DFT results

ZnO in the wurtzite structure, stress-free, single domain by GGA-PBEsol (remark: may be wrong, to judge by measurements) => piezoelectric constant d33 11.8 pm/V, piezoelectric constant d31 -5.9 pm/V, piezoelectric constant d15 -13.8 pm/V, piezoelectric constant d33,f of a clamped film (along c) 5.75 pm/V
polar orthorhombic (Pca21) Hf0.25Zr0.75O2 with Ge on 6.25% of the cation sites, stress-free, one quasi-random Zr23Hf7Ge2O64 cell, single domain, axis 1 the long one and 3 along the polarization as counted from fluorite by GGA-PBEsol (remark: not checked against measurements) => piezoelectric constant d33 -2.3 pm/V, piezoelectric constant d31 -5.6 pm/V, piezoelectric constant d32 -2.5 pm/V, piezoelectric constant d15 -6.2 pm/V, piezoelectric constant d24 12.8 pm/V, piezoelectric constant d33,f of a clamped film (along c) -4.61 pm/V
polar orthorhombic (Pca21) HfO2 with La on 6.25% of the cation sites, Sc on 6.25% of the cation sites and compensating vacancies on 3.12% of the O sites, stress-free, one quasi-random Hf28La2Sc2O62 cell, single domain, axis 1 the long one and 3 along the polarization as counted from fluorite by r2SCAN meta-GGA (remark: not checked against measurements) => piezoelectric constant d33 -2.1 pm/V, piezoelectric constant d31 -3.1 pm/V, piezoelectric constant d32 -2.9 pm/V, piezoelectric constant d15 -3.8 pm/V, piezoelectric constant d24 5.6 pm/V, piezoelectric constant d33,f of a clamped film (along c) -3.82 pm/V
polar orthorhombic (Pca21) Hf0.5Zr0.5O2 with Lu on 6.25% of the cation sites and compensating vacancies on 1.56% of the O sites, fully relaxed, one Hf15Zr15Lu2O63 special quasirandom structure (SQS), single-domain, x_1 along the long axis and x_3 along P, with P referenced to fluorite by GGA-PBEsol (remark: not checked against measurements) => piezoelectric constant d33 -2.0 pm/V, piezoelectric constant d31 -1.7 pm/V, piezoelectric constant d32 -2.5 pm/V, piezoelectric constant d15 -2.3 pm/V, piezoelectric constant d24 8.6 pm/V, piezoelectric constant d33,f of a clamped film (along c) -3.42 pm/V
wurtzite AlN with Ti on 4.17% of the cation sites and C on 4.17% of the anion sites, stress-free, one quasi-random Al46Ti2C2N46 cell, single domain by r2SCAN+rVV10 (remark: this method missed its lab check) => piezoelectric constant d33 5.7 pm/V, piezoelectric constant d31 -2.2 pm/V, piezoelectric constant d15 -2.3 pm/V, piezoelectric constant d33,f of a clamped film (along c) 4.31 pm/V
polar orthorhombic (Pca21) ZrO2 with B on 12.5% of the cation sites and compensating vacancies on 3.12% of the O sites, fully relaxed, one Zr28B4O62 special quasirandom structure (SQS), single-domain, x_1 along the long axis and x_3 along P, with P referenced to fluorite by r2SCAN+rVV10 (remark: not checked against measurements; the polar phase is strongly distorted) => piezoelectric constant d33 -1.4 pm/V, piezoelectric constant d31 -2.1 pm/V, piezoelectric constant d32 -1.0 pm/V, piezoelectric constant d15 -2.5 pm/V, piezoelectric constant d24 7.4 pm/V, piezoelectric constant d33,f of a clamped film (along c) -2.34 pm/V
polar orthorhombic (Pca21) HfO2 with Zr on 50% of the cation sites, stress-free, one quasi-random Hf16Zr16O64 cell, single domain, axis 1 the long one and 3 along the polarization as counted from fluorite by GGA-PBEsol (remark: not checked against measurements) => piezoelectric constant d33 -2.3 pm/V, piezoelectric constant d31 -2.4 pm/V, piezoelectric constant d32 -2.4 pm/V, piezoelectric constant d15 -2.7 pm/V, piezoelectric constant d24 8.4 pm/V, piezoelectric constant d33,f of a clamped film (along c) -3.82 pm/V
polar orthorhombic (Pca21) Hf0.5Zr0.5O2 with Ti on 18.8% of the cation sites, fully relaxed, one Hf13Zr13Ti6O64 special quasirandom structure (SQS), single-domain, x_1 along the long axis and x_3 along P, with P referenced to fluorite by GGA-PBEsol (remark: not checked against measurements; uncertain, as one strain is very soft) => piezoelectric constant d33 -3.8 pm/V, piezoelectric constant d31 -14.9 pm/V, piezoelectric constant d32 -3.3 pm/V, piezoelectric constant d15 -14.4 pm/V, piezoelectric constant d24 9.4 pm/V
wurtzite AlN with Be on 16.7% of the cation sites and Si on 16.7% of the cation sites, stress-free, one quasi-random Al32Be8Si8N48 cell, single domain by HSE06 hybrid DFT (remark: the same calculation in r2SCAN+rVV10 missed its lab check) => piezoelectric constant d33 4.3 pm/V, piezoelectric constant d31 -1.6 pm/V, piezoelectric constant d15 -1.5 pm/V, piezoelectric constant d33,f of a clamped film (along c) 3.38 pm/V
wz-GaN with Ge and compensating vacancies on 6.25% and 2.08% of the cation lattice sites, respectively, fully relaxed, single Ga44Ge3N48 SQS, single domain by DFT-LDA (remark: the same calculation in r2SCAN+rVV10 missed its lab check) => piezoelectric constant d33 2.9 pm/V, piezoelectric constant d31 -1.5 pm/V, piezoelectric constant d15 -3.5 pm/V, piezoelectric constant d33,f of a clamped film (along c) 2.14 pm/V
polar Pca2₁ Hf0.5Zr0.5O2 with cation-site fractions of 9.38% Ga and 9.38% V, fully relaxed, one Hf13Zr13Ga3V3O64 special quasirandom structure (SQS), single-domain, x_1 along the long axis and x_3 along P, with P referenced to fluorite by r2SCAN+rVV10 (remark: not checked against measurements) => piezoelectric constant d33 -0.6 pm/V, piezoelectric constant d31 -13.7 pm/V, piezoelectric constant d32 -1.6 pm/V, piezoelectric constant d15 -14.7 pm/V, piezoelectric constant d24 8.4 pm/V, piezoelectric constant d33,f of a clamped film (along c) -3.94 pm/V
w-Al0.83Sc0.17N:In with In at 12.5% of cation sites, fully relaxed, single Al34Sc8In6N48 SQS, single domain by GGA-PBEsol (remark: the same calculation in r2SCAN+rVV10 missed its lab check) => piezoelectric constant d33 11.2 pm/V, piezoelectric constant d31 -4.5 pm/V, piezoelectric constant d15 -3.8 pm/V, piezoelectric constant d33,f of a clamped film (along c) 7.03 pm/V
polar Pca2₁ ZrO2 with cation-site fractions of 6.25% Al and 6.25% Ta, fully relaxed, one Zr28Al2Ta2O64 special quasirandom structure (SQS), single-domain, x_1 along the long axis and x_3 along P, with P referenced to fluorite by DFT-LDA (remark: not checked against measurements) => piezoelectric constant d33 -3.2 pm/V, piezoelectric constant d31 -2.7 pm/V, piezoelectric constant d32 -2.8 pm/V, piezoelectric constant d15 -3.2 pm/V, piezoelectric constant d24 11.0 pm/V, piezoelectric constant d33,f of a clamped film (along c) -4.98 pm/V
wurtzite Al0.67Sc0.33N with La on 2.08% of the cation sites, stress-free, one quasi-random Al31Sc16LaN48 cell, single domain by DFT-LDA (remark: the same calculation in r2SCAN+rVV10 missed its lab check) => piezoelectric constant d33 30.6 pm/V, piezoelectric constant d31 -11.2 pm/V, piezoelectric constant d15 -3.4 pm/V, piezoelectric constant d33,f of a clamped film (along c) 14.46 pm/V
polar Pca2₁ Hf0.5Zr0.5O2 with cation-site fractions of 6.25% Al and 3.12% W, fully relaxed, one Zr15Hf14Al2WO64 special quasirandom structure (SQS), single-domain, x_1 along the long axis and x_3 along P, with P referenced to fluorite by GGA-PBEsol (remark: not checked against measurements; uncertain, as one strain is very soft) => piezoelectric constant d33 -2.6 pm/V, piezoelectric constant d31 -6.3 pm/V, piezoelectric constant d32 -2.2 pm/V, piezoelectric constant d15 -5.9 pm/V, piezoelectric constant d24 9.9 pm/V
ZrO2 (polar orthorhombic, Pca2_1) co-doped with Gd on 12.5% and Ge on 6.25% of cation sites, with charge-compensating vacancies on 3.12% of the O sublattice, fully relaxed, one Zr26Gd4Ge2O62 special quasirandom structure (SQS), single-domain, x_1 along the long axis and x_3 along P, with P referenced to fluorite by r2SCAN+rVV10 (remark: not checked against measurements; the polar phase is strongly distorted; functionals disagree widely) => piezoelectric constant d33 -2.7 pm/V, piezoelectric constant d33,f of a clamped film (along c) -1.95 pm/V